DFT results

Within DFT-HSE06, a vacant O site in orthorhombic La2TiO5 (Wyckoff 4c, x = 0.26, y = 0.25, z = 0.38) (remark: further charges may be stable) is found to have a (0/+2) defect level above the top of the valence band of 4.15 eV and a (0/+2) defect level below the bottom of the conduction band of 0.98 eV. Within r2SCAN+rVV10 with HSE06 band edges, a vacant Te site in tetragonal AgInGeTe4 in I-4 is found to have a (0/+2) defect level above the top of the valence band of 0.08 eV, a (0/+2) defect level below the bottom of the conduction band of 1.27 eV, a (-1/0) defect level above the top of the valence band of 0.79 eV, a (-1/0) defect level below the bottom of the conduction band of 0.55 eV, a (-2/-1) defect level above the top of the valence band of 0.90 eV and a (-2/-1) defect level below the bottom of the conduction band of 0.44 eV. A vacancy of S next to a vacancy of Zn in zinc-blende ZnS in F-43m was studied in DFT-HSE06, where its metastable (0/+1) defect level above the top of the valence band equals 0.19 eV, its metastable (0/+1) defect level below the bottom of the conduction band equals 3.18 eV, its metastable (-1/0) defect level above the top of the valence band equals 2.84 eV, its metastable (-1/0) defect level below the bottom of the conduction band equals 0.53 eV, its metastable (-2/-1) defect level above the top of the valence band equals 1.81 eV and its metastable (-2/-1) defect level below the bottom of the conduction band equals 1.56 eV. Within DFT-r2SCAN, the (010) surface of ZnH2Se2O8 in P21/c (ending in O (out of 3 O) over Se, 2 O (out of 3 O), O and ZnH) is found to have a surface relaxation Δz of the outer O atoms (relative to the slab center, outward positive) of -0.15 Å. Within r2SCAN with HSE06 band edges, a Cl substitutional on O in orthorhombic Sr2GeO4 in Pna2_1 (4a (0.14, 0.33, 0.61)) is found to have an E_ZPL (hole capture, initial charge -1) of 3.90 eV, a reorganisation energy λ for hole capture by a centre of charge -1 of 1.38 eV, a ⟨ħω⟩ (h⁺ capture, initial q = -1) of 53 meV, a crossing-point barrier for nonradiative multiphonon hole capture by the center in charge state -1 of 1.15 eV, a free-to-bound emission peak (radiative hole capture, initial q = -1) of 2.52 eV and a spectral width of the emission at T = 300 K (h⁺ capture, initial q = -1) of 0.73 eV. The (0 0 1) facet of orthorhombic CrOBr in Pmmn (Br-terminated, with Cr beneath, from the bulk band edges) was studied in r2SCAN+U+rVV10, where its EA equals 4.73 eV. Within DFT-r2SCAN, a B substitutional on Si complexed with an Y substitutional on Hf in tetragonal HfSiO4 in I4_1/amd is found to have a relative energy of the most stable configuration found at 4.65 Å separation (q = -2, closest pair set to zero) of 0.00 eV. Within r2SCAN+rVV10, the (1 0 0) facet of monoclinic Cu5Sn2Te7 in C2 (Te-terminated, with Te beneath and, on the other side, Cu-terminated, with CuTe beneath) is found to have an average surface energy of 0.60 J m⁻² and a mean direction-averaged surface stress (tensile positive) of 0.9 N/m. Within DFT-r2SCAN, the (101) surface of SrPd2As2 in I4/mmm (ending in As over Pd) is found to have a surface relaxation Δz of the outer As atoms (relative to the slab center, outward positive) of 0.05 Å. Interstitial Te in defect chalcopyrite ZnGa2Te4 was studied in r2SCAN+rVV10 with HSE06 band edges (remark: further charges may be stable), where its (0/+2) defect level above the top of the valence band equals 0.26 eV, its (0/+2) defect level below the bottom of the conduction band equals 1.54 eV, its (-1/0) defect level above the top of the valence band equals 1.53 eV and its (-1/0) defect level below the bottom of the conduction band equals 0.28 eV. Interstitial Cd in orthorhombic ordered Cd0.5Zn0.5S in Pmc2_1 was studied in DFT-HSE06 (remark: further charges may be stable), where its (+1/+2) defect level above the top of the valence band equals 2.01 eV, its (+1/+2) defect level below the bottom of the conduction band equals 0.61 eV, its (0/+1) defect level above the top of the valence band equals 2.15 eV and its (0/+1) defect level below the bottom of the conduction band equals 0.46 eV. Within r2SCAN with HSE06 band edges, interstitial S in orthorhombic Hg2ZnS3 in Cmc2_1 is found to have a zero-phonon line for electron capture in charge state +1 of 0.75 eV, a reorganisation energy λ for electron capture by a centre of charge +1 of 0.40 eV, an avg. phonon energy (e⁻ capture at q = +1) of 34 meV and a classical electron capture barrier for charge state +1 of 0.08 eV.